- Pd6CoMn [P4/mmm]: r²SCAN unit cell dimension a 3.855 Å, unit-cell parameter c 7.817 Å
- MgHg2Zn2Te5 [I-4m2], (100) surface, 4.5 Å film: HSEsol calculated lowest direct band-gap energy E_dir 2.257 eV
- ZrFeBr6 [C2/m], point defect Cr(Fe), 1-in-4 replacement: r2SCAN0 (remark: doubtful) calculated maximum bandgap in the neighbourhood of the Fermi energy 1.910 eV
- Bi2PbS4 [R-3m], sheet, number of layers: 2: LDA calculated lowest direct band-gap energy E_dir 0.741 eV